DFT results

When intact adsorbed NH2 on Mo(110), with half a layer of O in threefold hollows (2×1) (coverage 0.89 per nm²) is calculated with r²SCAN on r²SCAN+rVV10 geometries, the electron work function (EWF) with adsorbate is 4.80 eV.
We ran r²SCAN on r²SCAN+rVV10 geometries on intact adsorbed SiMe3Cl on Ru(0001) with one hcp-bound O atom per four top-layer Ru atoms (2×2 periodicity) (adsorbed at a surface density of 0.99 × 10¹⁴ per cm²) (remark: at best metastable, as a reacted form is lower) and found that its electron work function (EWF) with adsorbate is 4.04 eV.
We ran r²SCAN on r²SCAN+rVV10 geometries on reacted CH2 (split into CH (on Ir) and H (on Ir)) on bare Ir(111) slab (adsorbed at a surface density of 0.98 × 10¹⁴ per cm²) (remark: other products may be lower) and found that its electron work function (EWF) with adsorbate is 5.28 eV.
We ran r²SCAN on r²SCAN+rVV10 geometries on reacted hexafluorobutadiene (split into 3 × F (on Al and Ru) and C4F3 (on Al and Ru)) on clean RuAl(110) (adsorbed at a surface density of 1.00 × 10¹⁴ per cm²) (remark: other products may be lower) and found that its electron work function (EWF) with adsorbate is 5.19 eV.
When intact adsorbed benzene on clean Si-Co-Si trilayer-terminated CoSi2(111) (adsorbed at a surface density of 0.91 × 10¹⁴ per cm²) is calculated with r²SCAN on r²SCAN+rVV10 geometries, the electron work function (EWF) with adsorbate is 3.99 eV.